DFT results

When the reaction 1/2 N2(g) → N(surface) on InP(110) surface carrying 1.4 adsorbed nitrogen atoms per nm², with no adsorbates beforehand (surface unit cell of 1.47 nm²) is calculated with r²SCAN+rVV10 (remark: this method missed its lab check on metals; a rebuilt layer, which a real surface needn't reach; this coverage is unstable against its neighbours, or a lower structure was missed), the cumulative average reaction energy up to this coverage, starting from zero is 0.60 eV.
When the reaction HBr(g) → HBr(surface, split or whole) on (10-10) face of β-Si3N4, initially adsorbate-free, following HBr uptake of 2.3 molecules/nm² (surface unit cell of 1.32 nm²) is calculated with HSE06//r²SCAN+rVV10 (remark: not checked against measurements; a rebuilt layer, which a real surface needn't reach), the cumulative average reaction energy up to this coverage, starting from zero is -4.20 eV and the mean ΔE_rxn from 1.5 nm⁻² up to this coverage is -4.29 eV.
When the reaction 1/2 O2(g) → O(surface) on Ge(100)-(2×1)-H with H–Ge–Ge–H dimers, after uptake of 3.1 O per nm² (surface unit cell of 1.28 nm²) is calculated with r²SCAN+rVV10 (remark: this method missed its lab check on metals; a rebuilt layer, which a real surface needn't reach), the cumulative average reaction energy up to this coverage, starting from zero is -2.67 eV and the mean ΔE_rxn from 1.6 nm⁻² up to this coverage is -2.71 eV.
We ran rev-vdW-DF2//r²SCAN+rVV10 on the reaction S(g) → S(surface) on rhodium (111) surface, bare before adsorption, with 5.4 × 10¹⁴ S atoms/cm² adsorbed (surface unit cell of 0.75 nm²) (remark: r2SCAN+rVV10 missed its lab check; r2SCAN+rVV10's magnetism here may be an artefact) and found that its cumulative average reaction energy up to this coverage, starting from zero is -5.51 eV.
We ran (RPA+rSE)@PBEsol//r²SCAN+rVV10 on the reaction 1/2 I2(g) → I(surface) on bare buckled-dimer Si(100), p(2×2) cell, following iodine adsorption to 1.7 × 10¹⁴ cm⁻² (surface unit cell of 1.18 nm²) (remark: r2SCAN+rVV10 missed its lab check on metals) and found that its cumulative average reaction energy up to this coverage, starting from zero is -1.95 eV.
We ran rev-vdW-DF2//r²SCAN+rVV10 on the reaction H2O(g) → O(surface) + H2(g) on iridium (111) surface, bare before adsorption, with 3.9 × 10¹⁴ O atoms/cm² adsorbed (surface unit cell of 0.76 nm²) (remark: r2SCAN+rVV10 missed its lab check) and found that its cumulative average reaction energy up to this coverage, starting from zero is 0.56 eV.
We ran rev-vdW-DF2//r²SCAN+rVV10 on the reaction HF(g) → HF(surface, split or whole) on α-quartz SiO2(10-10) with 7.6 vicinal silanols per nm², after adsorbing 6.1 HF per nm² (1.31 nm² cell) (remark: not checked against measurements) and found that its cumulative average reaction energy up to this coverage, starting from zero is -0.75 eV and its mean ΔE_rxn from 4.6 nm⁻² up to this coverage is -0.69 eV.
We ran RPBE//r²SCAN+rVV10 on the reaction F(g) → F(surface) on palladium (111) surface, bare before adsorption, with 30.5 × 10¹⁴ F atoms/cm² adsorbed (surface unit cell of 0.79 nm²) (remark: r2SCAN+rVV10 missed its lab check; a rebuilt layer, which a real surface needn't reach; its electronic state is in doubt; r2SCAN+rVV10's magnetism here may be an artefact) and found that its cumulative average reaction energy up to this coverage, starting from zero is -2.52 eV.
We ran r²SCAN+rVV10 on the reaction O(surface) + 2 HF(g) → 2 F(surface) + H2O(g) on initially clean TiO2-ended tetragonal SrTiO3(001) slab in which 5.0 O nm⁻² have each been replaced by 2 F (surface unit cell of 1.21 nm²) (remark: not checked against measurements; a rebuilt layer, which a real surface needn't reach; the slab may be too thin) and found that its cumulative average reaction energy up to this coverage, starting from zero is -2.44 eV and its mean ΔE_rxn from 2.5 nm⁻² up to this coverage is -2.33 eV.
When the reaction 1/2 Br2(g) → Br(surface) on ruthenium (10-10) surface, bare before adsorption, with 1.1 × 10¹⁴ Br atoms/cm² adsorbed (surface unit cell of 0.92 nm²) is calculated with rev-vdW-DF2//r²SCAN+rVV10 (remark: r2SCAN+rVV10 missed its lab check; r2SCAN+rVV10's magnetism here may be an artefact), the cumulative average reaction energy up to this coverage, starting from zero is -2.50 eV.
When the reaction HBr(g) → Br(surface) + 1/2 H2(g) on niobium (110) surface, bare before adsorption, with 1.1 × 10¹⁴ Br atoms/cm² adsorbed (surface unit cell of 0.92 nm²) is calculated with r²SCAN+rVV10 (remark: this method missed its lab check), the cumulative average reaction energy up to this coverage, starting from zero is -3.03 eV.
We ran rev-vdW-DF2//r²SCAN+rVV10 on the reaction HF(g) → HF(surface, split or whole) on GaN (10-10) slab with every top Ga bonded to one NH2 and every top N to one H, plus 6.1 adsorbed HF per nm² (surface unit cell of 0.99 nm²) (remark: not checked against measurements) and found that its cumulative average reaction energy up to this coverage, starting from zero is -1.30 eV and its mean ΔE_rxn from 4.1 nm⁻² up to this coverage is -1.39 eV.